an In vacancy with added 2 H near the interface of amorphous HfO2 on amorphous In2O3, 3.0 Å into the amorphous In2O3 from interface 1; HSE06 hybrid DFT (remark: one site in one model; a broken-symmetry spin state); net spin moment of the cell at charge +4: 1 μ_B; maximum Hirshfeld spin moment on a single atom (O), charge state +4: 0.95 μ_B
a-In-Zn-O (cation ratio In:Zn = 5:1), Zn atom (bonded to 4 O; 3.80 Å from the defect) at an O vacancy holding one H (charge +1; as H on metal; the missing O was bonded to 3 In; nearest metals In at 1.9 Å, In at 2.0 Å, In at 2.1 Å, Zn at 3.5 Å and In at 3.5 Å); r2SCAN meta-GGA (remark: not checked against measurements; a learned potential made the glass; without the cell's charged background, about 0.2 eV higher per unit of positive charge; with the core hole its sign may differ); initial-state chemical shift of the Zn 1s binding energy from its mean in the defect-free film: 0.19 eV; initial-state Zn 1s core-level binding energy shift relative to the same atom in the defect-free structure: -0.11 eV
wurtzite aluminum nitride (space group P63mc, no. 186), gold substitutional on aluminum (AuAl), charge +1, spin 3/2, about C3v symmetry, nucleus: N with 3 Al at 1.89 to 1.91 Å and 1 Au at 2.11 Å, 2.11 Å from the atom with the most spin, mean of 3 alike; r²SCAN on HSE06 geometries (remark: in a test radical the isotropic part was over 25% off the all-electron value); isotropic ¹⁴N hfcc: 10.0 MHz; ¹⁴N anisotropic hyperfine constant b (A∥ = a + 2b): 5.76 MHz
OH-terminated α-cristobalite SiO2(101) bearing 4.9 single Si–OH groups per square nanometer, C atom (in C4H10GaO3; bonded to 3 H and C; one of 2 alike) of the adsorbed product of the step O-GaEt2* + O3 → O-GaEt(OOOEt)* (earlier: GaEt3 binds at O-H and loses Et as C2H6), adsorbed at a surface density of 0.61 × 10¹⁴ per cm²; PBEsol ΔSCF on r²SCAN+rVV10 geometries (remark: its lab check passed, but had no case like this; the product may have lower forms); C 1s core-level binding energy (CLBE, from the surface's pre-adsorption vacuum level, aligned to one measured peak): 290.02 eV
amorphous 2:3:1 indium-gallium-zinc oxide, O atom (bonded to 3 In and 1 Zn; 3.33 Å from the defect) at an O vacancy (charge 0; the missing O was bonded to 3 In; nearest metals In at 1.4 Å, In at 2.1 Å, In at 2.2 Å, Ga at 3.1 Å and Zn at 3.3 Å); r2SCAN meta-GGA (remark: such values missed their lab check; a learned potential made the glass); oxygen-17 quadrupolar coupling C_Q: -2.50 MHz; η_Q: 0.41
Ir(EtCp)(chd) adsorbed on Ir(111) precovered with 3.7 NH per nm², 1.61 nm² cell, chd: 1,3-cyclohexadiene; r²SCAN+rVV10//rev-vdW-DF2 (remark: the same calculation in rev-vdW-DF2 missed its lab check on clean surfaces; the layer has a lower arrangement that the search missed; the search may have missed a lower arrangement of the layer; it binds differently on the clean surface); E_ads − E_ads(clean surface), positive if weaker: 0.55 eV
CHCCHCCHC(ads) → CHCCHCCH(ads) + C(ads) on Rh(100); harmonic transition-state theory on r²SCAN+rVV10//rev-vdW-DF2 (remark: the same calculation in rev-vdW-DF2 missed its lab check on barriers; the barrier may be too low, as DFT didn't follow the whole path); lg(k_fwd/s⁻¹) at 200 °C: 3.4; lg(k_fwd/s⁻¹) at 300 °C: 5.1; lg(k_fwd/s⁻¹) at 400 °C: 6.3; log10 of the backward rate constant in site⁻¹ s⁻¹ at 300 °C and unit coverages: 1.3
Mo (molybdenum) (space group Im-3m, no. 229), cleavage along a (100) plane doped with Te at Mo sites, 1 Te per 4 primitive in-plane unit cells (planar density 2.52 × 10¹⁴ cm⁻²), electrically neutral cell, fracture plane between layers initially 1.58 Å apart; RPBE on rescaled r²SCAN geometries (remark: not checked against measurements; may be of another magnetic state); change in unrelaxed cleavage energy per Te atom with respect to the pristine crystal: -3.32 eV; σ_max of the rigid traction–separation curve (estimated at the r²SCAN peak position): 30.1 GPa; peak traction change Δσ_max/σ_max,0 relative to the pure crystal (estimated at the r²SCAN peak opening): -18.8 %
Ni dopant at the coincidence-site-lattice interface between Cu(111) and two stacked graphene sheets, area per solute 0.66 nm², commensurate at 12:13 surface cells, twist angle of 16.1°, in-plane strains of -1.5% and -1.5% in the graphene; rev-vdW-DF2 (remark: not checked against measurements; an idealized interface, with no sites tried inside the graphene); segregation energy at the most stable site, relative to a substitutional site in bulk Cu (negative = favorable segregation): 0.01 eV
a-In-Ga-O (cation ratio In:Ga = 1:1), O atom (bonded to 1 In and 2 Ga; 2.67 Å from the defect) at an O vacancy with one H 2.1 Å away (charge -1; as H on metal; the missing O was bonded to 2 In and 1 Ga; the metals nearest to the vacant site are Ga at 1.6 Å, In at 2.0 Å, In at 2.2 Å, In at 3.7 Å and Ga at 3.7 Å); HSE06 on r²SCAN geometries (remark: such values missed their lab check; a learned potential made the glass; it may ionize in a larger cell; metals trap two of the electrons, and in HSE06 such forms are almost never as stable as charge +1); oxygen-17 quadrupolar coupling C_Q: 4.96 MHz
a single Pb adatom on TiN(111), with a full layer of O in the places of the next N; RPBE (remark: the same calculation in r2SCAN+rVV10 missed its lab check on barriers; an idealized termination); minimum activation energy for surface diffusion by hopping: 0.255 eV
polar orthorhombic hafnium oxide (space group Pca21, no. 29), fluorine–aluminum complex (FO–AlHf), charge -1, spin 1/2, on the O site with 3 Hf at a mean 2.10 Å, about C1 symmetry, nucleus: F with 1 Al at 1.94 Å and 2 Hf at 2.40 to 2.47 Å, part of the defect, 2.47 Å from the atom with the most spin; HSE06 hybrid DFT (remark: this charge is never the stable one; the electron may be partly the host's own; in a test radical the isotropic part was over 25% off the all-electron value); smallest-magnitude principal value of the ¹⁹F hyperfine tensor: 221 MHz; ¹⁹F principal hyperfine coupling constant (intermediate in magnitude): 221 MHz; ¹⁹F hyperfine A-tensor eigenvalue with the largest absolute value: 304 MHz; core spin-polarization component of the ¹⁹F isotropic HFCC: -13.5 MHz